DFT results

β-Si3N4 in P63/m, Ge on Si's site next to a vacancy of N, charge -2, spin 1/2, on the N site with 3 Si at a mean 1.74 Å, about Cs symmetry, nucleus: N with 3 Si at 1.71 to 1.75 Å, 4.63 Å from the atom with the most spin, mean of 2 alike
functional: hybrid DFT (HSE06)
principal component of A(¹⁴N) with the smallest absolute value: 2.03 MHz
¹⁴N principal hyperfine coupling constant (middle by magnitude): 2.09 MHz
largest-magnitude principal value of the ¹⁴N hyperfine tensor: 2.59 MHz
core-polarization contribution to the ¹⁴N isotropic hyperfine coupling constant: -0.11 MHz